First-principles data

[PET-OMat-S (machine-learned potential)] NiAs-type MoN, +1.5% equibiaxial strain in (0001): strain energy per atom = 8.034 meV atom⁻¹, average in-plane stress (tensile positive) = 8.333 GPa
[GGA-PBEsol] ordered Ge0.5Si2.5N4 (space group #82), +0.8% equibiaxial strain in (001): strain energy per atom = 1.283 meV atom⁻¹, average in-plane stress (tensile positive) = 2.712 GPa